formula & space group & method & compression modulus [GPa] \\
\hline
LaBiFe$_2$O$_6$ & Pmc2$_1$, orthorhombic & r2SCAN & 177 \\
Na$_2$BeO$_2$ & Ibam, orthorhombic & r2SCAN & 83 \\
LaMn$_2$SiC & Cmcm, orthorhombic & r2SCAN & 94 \\
Ba3SbAs & Pnma & r2SCAN+rVV10 & 28 \\